Q: What does ωB97M(2) with measured sublimation enthalpies give for the reaction 3 AlH3(N(CH3)3)(g) + MoF6(g) → Mo(s) + 3 AlHF2(g) + 3 N(CH3)3(g) + 3 H2(g) (remark: the same calculation in ωB97M-V missed its lab check)?
A: The ΔH_298K for the reaction is -6.60 eV.